## Al3Ni2 [P-3m1, No. 164], P diffusing interstitially, ground state P on an Al site with that Al atom ejected, highest saddle for diffusion in the (001) plane, P coordinated by 3 Ni and 6 Al, host Al relaxed off lattice sites
r2SCAN results
P Bader charge: -1.51 e
P Bader volume: 19.6 Å³

## non-crystalline SiO2 carrying 4.1 OH per nm² of surface, P atom (in ClOP; bonded to O and Cl, and to 2 O of the surface) of the adsorbed product of the step O-H* + O-POCl2* → (O)2POCl* + HCl (earlier: POCl3 binds at O-H and loses Cl as HCl), adsorption density 0.69 nm⁻²
r²SCAN on r²SCAN+rVV10 geometries results
remark: one small patch, and a learned potential made the glass; the surface is metastable, as it has a lower form; the product may have lower forms
ground-state Bader charge of P: 3.57 e
q_Bader(P) with the core hole (hole charge included): 3.06 e
Bader electrons gained by the adsorbate upon core-hole creation (overestimates the charge transfer): 0.58

## O-covered Ir(111) (0.25 ML, fcc sites, 2×2), P atom (bonded to 3 Cl, and to Ir of the surface) of intact adsorbed PCl3, adsorption density 0.98 nm⁻²
r²SCAN on r²SCAN+rVV10 geometries results
remark: at best metastable, as a reacted form is lower
ground-state Bader charge of P: 1.80 e
q_Bader(P) with the core hole (hole charge included): 0.79 e
Bader electrons gained by the adsorbate upon core-hole creation (overestimates the charge transfer): 1.01